Calculated properties

formula & space group & system & theory & remark & result \\
\hline
α-Cl$_{2}$Mg & R$\bar{3}$m, No. 166 & sheet, N = 2 layers & rev-vdW-DF2 & - & mean electron effective mass 0.38 m_e \\
Ga$_{2}$GeO$_{5}$ & Pnnm, No. 58 & Nb incorporated on the Ge sublattice (Nb$_{\mathrm{Ge}}$), on 1 of 4 sublattice sites & CAM-B3LYP & doubtful & calculated widest gap near the Fermi level 3.836 eV \\
Ge$_{6}$PbSi & I$\bar{4}$, No. 82 & - & GGA-PBEsol & - & volume 24.2 Å³/atom \\
BaGa(100) & I4/mmm, No. 139 & thickness t = 7.3 Å & rVV10+SOC & - & work function 3.15 eV \\
AuC$_{2}$Hf$_{4}$P(11$\bar{2}$0) & P$\bar{6}$m2, No. 187 & thickness t = 6.6 Å & r²SCAN & - & mean distance to the nearest neighbour 2.289 Å; distance between the film's outermost nuclei 5.643 Å; shortest distance between two atoms 2.113 Å \\
Nb2FeNiSn2 & I-42d & - & GGA-PBEsol & - & elastic Debye temperature 391.8 K \\
Nb4Si4BiSb3 & I4mm & - & PET-OMat-S (machine-learned potential) & - & formation energy -0.35 eV/atom \\
La6IrCo & R-3 & (10-10) surface, 7.8 Å film & HISS & - & work function 2.68 eV \\
InSnTa$_{6}$ & Pm$\bar{3}$, No. 200 & - & vdW-DF3-opt2 & doubtful: the cell and its end members may not have kept one structure & energy of mixing from Ta3Sn and Ta3In in the Pm-3n structure 4.827 meV/atom \\
Mn3Al9Si & P63/mmc & Cd substituting for Al (13-fold site), 1 in 18 & LDA & doubtful: the moment doesn't fit the electron count, so bands are partly filled on this k-mesh & net spin moment of the cell 4.037 μB; largest spin moment on one atom 1.025 μB \\
Ca$_{2}$IrLaSr & P2/m, No. 10 & Rh incorporated on the Ir sublattice (Rh$_{\mathrm{Ir}}$), on 1 of 6 sublattice sites & r²SCAN & - & density of states within about 0.4 eV of the Fermi level 0.713 states/eV per atom \\
C$_{3}$Ta$_{3}$W & R3m, No. 160 & neutral interstitial W (W$_{\mathrm{i}}$), 28-atom host supercell, chemical potentials taken from the elemental phases & OFR2 & doubtful: it includes the strain energy of another functional's geometry & formation energy 9.32 eV \\
AgAuSb$_{2}$Sn$_{2}$ & P$\bar{4}$m2, No. 115 & - & HISS & - & volume 26.2 Å³/atom \\
Se$_{5}$SiY$_{5}$ & C2/m, No. 12 & - & MS-B86bl & doubtful: it includes the strain energy of another functional's geometry & formation energy -1.76 eV/atom \\
Au$_{4}$Ca$_{2}$Ga$_{3}$Mg & P$\bar{4}$m2, No. 115 & - & r²SCAN & - & density of states within about 0.4 eV of the Fermi level 0.423 states/eV per atom \\
MgHgZn2Te3Se & Cm & - & r²SCAN & - & calculated band gap 1.31 eV \\
As$_{2}$PtRb$_{4}$(11$\bar{2}$0) & R$\bar{3}$m, No. 166 & thickness t = 5.8 Å & HSE & - & work function 1.38 eV \\
PtS$_{6}$Ta$_{2}$ & C2/m, No. 12 & - & rev-vdW-DF2 & - & density of states within about 0.2 eV of the Fermi level 0.137 states/eV per atom \\
Fr$_{2}$S$_{2}$Te & Cmc2$_{1}$, No. 36 & - & r2SCAN+rVV10 & - & mean electron effective mass 0.64 m_e \\
perovskite YTiO3 & Pnma & S substituting for O (4-fold site), 1 in 24 & r²SCAN & - & net spin moment of the cell 8 μB; largest spin moment on one atom 0.724 μB \\
Co$_{2}$FeNi$_{2}$Pt$_{3}$(110) & P4mm, No. 99 & thickness t = 9.4 Å & r²SCAN & - & net magnetic moment 1.25 μB/atom \\
HgSSeZn(110) & P222$_{1}$, No. 17 & thickness t = 16.3 Å & GGA-PBEsol & - & electron affinity 4.70 eV \\
Al$_{2}$InNi$_{3}$(110) & P4/mmm, No. 123 & thickness t = 6.2 Å & GGA-PBEsol & - & surface energy 1.53 J/m2 \\
Pb$_{4}$S$_{5}$Sn(11$\bar{2}$0) & R$\bar{3}$m, No. 166 & thickness t = 8.3 Å & PET-OMat-S (machine-learned potential) & - & surface energy 0.21 J/m2 \\
HgMgS$_{2}$(010) & Pmc2$_{1}$, No. 26 & thickness t = 14.0 Å & HSE & - & surface energy 0.21 J/m2 \\
Au$_{4}$Sc(001) & I4/m, No. 87 & thickness t = 8.1 Å & WC & - & density of states within about 0.2 eV of the Fermi level 0.540 states/eV per atom \\
Br$_{2}$Cl$_{2}$Cs$_{2}$Pb(100) & I4/mmm, No. 139 & thickness t = 5.6 Å & r²SCAN & - & calculated band gap 3.96 eV \\
AgIn$_{2}$ & Fm$\bar{3}$m, No. 225 & neutral missing Ag atom (V$_{\mathrm{Ag}}$), 24-atom supercell, Ag-rich conditions & r2SCAN+rVV10 & - & formation energy 0.50 eV \\
Al$_{3}$Cu$_{2}$Ir$_{2}$Ni & Cmm2, No. 35 & neutral Ir on the Cu site (Ir$_{\mathrm{Cu}}$), 32-atom host supercell, chemical potentials taken from the elemental phases & r²SCAN & - & formation energy -0.08 eV \\
In3Al2AsSb4 & C2 & (100) surface, 5.0 Å film & HISS & - & calculated band gap 1.40 eV \\
In4PAs2Sb & I-42m & - & GGA-PBEsol & - & bulk modulus 54 GPa \\
KBaHgBi & F-43m & - & r²SCAN & doubtful: the k-points may have missed a band edge, or a crossing of bands & calculated band gap 1.09 eV \\